Calculated properties

Task: estimate the r2SCAN result for HgPH3 [#11].
Answer: optical transition energy (median) 4.756 eV

Task: estimate the rev-vdW-DF2 result for HfS2Cl2 [#12].
Answer: optical transition energy (median) 6.279 eV